Computed values

Formula & Space group & Case & Method & Distance from Sn to Si (the 4 nearest Si) [Å] & Stretching force constant between Sn and Si (the 4 nearest Si) [eV/Å²] \\
\hline
diamond cubic Si & Fd$\bar{3}$m & Sn$_{\mathrm{Si}}$ defect, electrically neutral & HSE & 2.52 & 8.4 \\
zincblende GeSi & - & Sn$_{\mathrm{Ge}}$ defect, ordered approximant, zero net defect charge & HSE & 2.53 & 8.2 \\